AuIn2Sn2Sb (space group P2/m), 1 + 1 superlattice; PET-OMat-S (machine-learned potential); ΔEf: -0.05 eV per atom
Ni2IrCoHf2Si6 (space group R3m, rhombohedral), superlattice, 2/2 stacking; r²SCAN; ΔEf: -0.56 eV per atom
Y2Cd5Mg5 (space group Pmmm, orthorhombic), superlattice, 1/1 stacking; HSE (remark: doubtful: it includes the strain energy of another functional's geometry); ΔEf: -0.18 eV per atom
GaInPSb (space group P222_1, orthorhombic); GGA-PBEsol; ΔEf: -0.12 eV per atom
InFe2 (space group P-3m1, trigonal); GGA-PBEsol; ΔEf: 0.19 eV per atom
hexagonal delafossite CuYO2; HSE; ΔEf: -2.59 eV per atom
In2BrCl (space group P4/mmm, tetragonal), superlattice, 1/1 stacking; PET-OMat-S (machine-learned potential); ΔEf: -0.86 eV per atom
GaAlIn2Zr4 (space group Cmmm, orthorhombic), superlattice, 1/1 stacking; r2SCAN+rVV10 (remark: doubtful: it includes the strain energy of another functional's geometry); ΔEf: -0.46 eV per atom
Cd2Ag2RbCsSe4 (space group P-4m2, tetragonal), superlattice, 2/2 stacking; MACE-MPA-0+D3(BJ) (machine-learned potential); ΔEf: -0.69 eV per atom
NiMnS2 (space group P-4m2, tetragonal); RPA@r2SCAN; ΔEf: -0.51 eV per atom
Pd4La2Sb2AsP (space group P2_1/m, monoclinic), superlattice, 2/2 stacking; PET-OMat-S (machine-learned potential); ΔEf: -0.95 eV per atom
CdAgNaSeS (space group P3m1, trigonal), superlattice, 2/2 stacking; AM05; ΔEf: -0.60 eV per atom
InGaSeS (space group P3m1, trigonal); rev-vdW-DF2; ΔEf: -0.57 eV per atom
Y2Co3RuGe4 (space group P-4m2); r²SCAN; ΔEf: -0.60 eV per atom
Ag2Mg2AsP (space group P4/nmm, tetragonal), superlattice, 4/4 stacking; PET-OMAD-S (machine-learned potential); ΔEf: -0.31 eV per atom
magnesium gallium selenide (space group P-42m, tetragonal); TM (remark: doubtful: it includes the strain energy of another functional's geometry); ΔEf: -0.77 eV per atom